Calculated properties

HSE06 on r2SCAN geometries gives a Ga atom (neighbours O at 1.87, 1.88, 1.89, 1.96 and 1.98 Å; nearest metal Zn at 2.82 Å; 4.97 Å from the defect) at an O vacancy (charge +1; the missing O was bonded to 2 Ga and 2 Zn; nearest metals Ga at 1.8 Å, Zn at 2.0 Å, Zn at 2.3 Å, Ga at 2.4 Å and Ga at 3.6 Å) in a-InGaZnO4 model prepared by cooling at 3 K/ps (remark: not checked against measurements; a learned potential made the glass; this method's Ga and In couplings were 30 to 70% too small in two measured radicals; the isotropic part lacks core polarization; this form is never the stable one in HSE06) an isotropic hyperfine coupling a_iso of gallium-69 of 58.8 MHz, a principal value of A(⁶⁹Ga) with the smallest magnitude of 55.0 MHz, a ⁶⁹Ga hyperfine principal value (intermediate in magnitude) of 55.5 MHz and a largest-magnitude principal value of the ⁶⁹Ga hyperfine tensor of 65.8 MHz. DFT (r2SCAN) gives a Ga atom (neighbours O at 1.81, 1.84, 1.85 and 1.87 Å; nearest metal Ga at 2.76 Å; 4.87 Å from the defect) at an O vacancy (charge +1; the missing O was bonded to 2 Ga; nearest metals Ga at 1.9 Å, Ga at 2.9 Å, Ga at 3.1 Å, Ga at 3.4 Å and Ga at 3.5 Å) in amorphous Ga2O3 (remark: not checked against measurements; a learned potential made the glass; this method's Ga and In couplings were 30 to 70% too small in two measured radicals; the isotropic part lacks core polarization; this form is never the stable one in HSE06) an isotropic hyperfine coupling a_iso of gallium-69 of 21.6 MHz, a principal value of A(⁶⁹Ga) with the smallest magnitude of 20.1 MHz, a ⁶⁹Ga hyperfine principal value (intermediate in magnitude) of 20.9 MHz and a largest-magnitude principal value of the ⁶⁹Ga hyperfine tensor of 23.8 MHz. HSE06 on r2SCAN geometries gives a Ga atom (neighbours O at 1.88, 1.89, 1.89 and 1.90 Å; nearest metal Ga at 2.96 Å; 2.02 Å from the defect) at an O vacancy holding one H (charge 0; as H on metal; the missing O was bonded to 3 Ga; nearest metals Ga at 1.7 Å, Ga at 1.8 Å, Ga at 2.0 Å, Ga at 3.2 Å and Ga at 3.5 Å) in amorphous Ga-Zn oxide (Ga:Zn = 5:1) (remark: not checked against measurements; a learned potential made the glass; this method's Ga and In couplings were 30 to 70% too small in two measured radicals; the isotropic part lacks core polarization; this form is never the stable one in HSE06) an isotropic hyperfine coupling a_iso of gallium-69 of 522 MHz, a principal value of A(⁶⁹Ga) with the smallest magnitude of 502 MHz, a ⁶⁹Ga hyperfine principal value (intermediate in magnitude) of 504 MHz and a largest-magnitude principal value of the ⁶⁹Ga hyperfine tensor of 561 MHz.